With LDA, we obtain for the point defect Au_Ag in Pd2AgSe4 (space group I4_1/amd) (1 in 4) (remark: doubtful: it includes the strain energy of another functional's geometry) a ΔE_sub of 0.1 eV. With vdW-DF2, we obtain for BaZn2Al5 (010) (space group Immm) (11.0 Å film) (remark: doubtful: it includes the strain energy of another functional's geometry) a surface formation energy of 0.5 J/m². Calculations on the point defect Pb_Sn in L12 Pd3Sn (space group Pm-3m) (1 in 8) with PET-OMat-S (machine-learned potential) yield a ΔE_sub of 0.9 eV. With r²SCAN, we obtain for the neutral point defect Y_Cu in Y2Ru3Cu (space group R-3m) (24-atom cell, from the pure elements) a ΔEf of 2.1 eV.